Computed values

r²SCAN+SOC predicts that Ti4Ru in R-3m has an average DOS within approximately ±0.2 eV of the Fermi level of 0.880 states/eV per atom.